{"formula": "Rh5Zn", "sg": "P4/mmm", "case": "+1.6% biaxial strain in the (001) plane", "xc": "mBEEF", "density of states within about 0.2 eV of the Fermi level [states/eV per atom]": 1.191, "energy relative to the unstrained cell [meV/atom]": 7.555, "mean in-plane stress, positive in tension [GPa]": 5.762}